AgRuO3 (Fd-3m, no. 227)
functional: DFT-r2SCAN
formation enthalpy: -0.76 eV atom⁻¹

Be2Cl3F (P-31m, no. 162)
functional: r2SCAN+rVV10
formation enthalpy: -2.14 eV atom⁻¹

ordered Sn0.5Ge0.5O (Pmma, no. 51)
functional: DFT-r2SCAN
r2SCAN high-frequency relative permittivity: 7.58

ZrMoI2Cl5 (P2/c, no. 13)
functional: r2SCAN+U
formation enthalpy: -1.47 eV atom⁻¹